Simulation summary

crystal	symmetry	functional	states at the Fermi level [per eV per atom]
cubic Ba<sub>6</sub>In<sub>2</sub>O	Fm-3m	r2SCAN meta-GGA	1.02
hexagonal Sc<sub>2</sub>Co<sub>3</sub>Zn	P6<sub>3</sub>/mmc	r2SCAN meta-GGA	0.55
hexagonal Li<sub>3</sub>Ca<sub>2</sub>YbPb<sub>3</sub>	P-6m2	r2SCAN meta-GGA	0.58
hexagonal Sc<sub>2</sub>Al	P6<sub>3</sub>/mmc	r2SCAN meta-GGA	0.90
orthorhombic ordered Hf<sub>0.5</sub>Zr<sub>0.5</sub>Rh	Amm2	r2SCAN meta-GGA	0.62
rhombohedral Hf<sub>2</sub>N (dihafnium nitride)	R-3m	r2SCAN meta-GGA	0.44
monoclinic Hf<sub>2</sub>Bi	C2/m	r2SCAN meta-GGA	0.39
tetragonal La<sub>2</sub>CrNi<sub>3</sub>As<sub>4</sub>	P-4m2	r2SCAN meta-GGA	0.41
monoclinic Ca<sub>5</sub>Ni<sub>2</sub>	C2/c	r2SCAN meta-GGA	0.59
Y2CH2	P-3m1	r2SCAN meta-GGA	0.055
tetragonal Sr<sub>2</sub>MgAu<sub>2</sub>	P4/mbm	r2SCAN meta-GGA	0.54
monoclinic VNiPt<sub>3</sub>	C2/c	r2SCAN meta-GGA	1.04
orthorhombic YCoIr	Imma	r2SCAN meta-GGA	0.58
Sc2CoRh5B2	P4/mbm	r2SCAN meta-GGA	0.49
hexagonal YbCdPb	P-62m	r2SCAN meta-GGA	0.32
tetragonal Mg<sub>3</sub>Pd<sub>12</sub>Ag	P4/mmm	r2SCAN meta-GGA	0.94
rhombohedral ZrRh<sub>4</sub>Al<sub>3</sub>	R-3m	r2SCAN meta-GGA	0.44
cubic Tm<sub>4</sub>Rh<sub>7</sub>Ge<sub>6</sub>	Im-3m	r2SCAN meta-GGA	0.47
Ca7Pt2Ag2	Imm2	r2SCAN meta-GGA	0.49
Ca2Ir2Zn3	C2/m	r2SCAN meta-GGA	0.45
Lu5Sn3	P63/mcm	r2SCAN meta-GGA	0.50
Ag3InCl8	C2/m	r2SCAN+rVV10	0.46
orthorhombic MnCo<sub>3</sub>	Immm	r2SCAN meta-GGA	0.51
monoclinic Rh<sub>2</sub>BiSb	P2<sub>1</sub>/c	r2SCAN meta-GGA	0.43